Computed values

GeS2Se2Si [P21] by BEEF-vdW => SiSSe–GeSSe mixing energy (P21/c endmembers as reference) -1.401 meV atom⁻¹